{"compound": "clean NiAl(110)", "system": "ordered monolayer of the carboxylic acid C9H18O2 (R-COOH → RCOO* + ½ H2, R = octyl), 1-molecule cell, 4.33 molecules/nm²", "method": "rev-vdW-DF2", "remark": "this kind of calculation missed its lab check; such changes were mostly too negative", "change in work function on coating [eV]": -1.82}
{"compound": "uncovered (0001) surface of the hexagonal phase of La2O3", "system": "ordered monolayer of the thiol C8H18S (R-SH → RS* + H*, R = octyl, H* on a surface anion), 2-molecule cell, 4.99 molecules/nm²", "method": "optB88-vdW on rev-vdW-DF2 geometries", "remark": "this kind of calculation missed its lab check; such changes were mostly too negative; includes a rearrangement of the surface", "change in work function on coating (the step in the vacuum level, with no band bending) [eV]": -0.23}
{"compound": "clean Rh(111)", "system": "ordered monolayer of the alcohol C8H18O (R-OH → RO* + ½ H2, R = octyl), 1-molecule cell, 4.02 molecules/nm²", "method": "rev-vdW-DF2", "remark": "this kind of calculation missed its lab check; such changes were mostly too negative", "change in work function on coating [eV]": -2.03}
{"compound": "clean anatase TiO2(101) surface", "system": "ordered monolayer of the sulfonic acid C10H5F17O3S (R-SO3H → RSO3* + H*, R = 1H,1H,2H,2H-perfluorodecyl, H* on a surface anion), 2-molecule cell, 3.45 molecules/nm²", "method": "BEEF-vdW on rev-vdW-DF2 geometries", "remark": "this kind of calculation missed its lab check; such changes were mostly too negative", "change in work function on coating (the step in the vacuum level, with no band bending) [eV]": 0.64}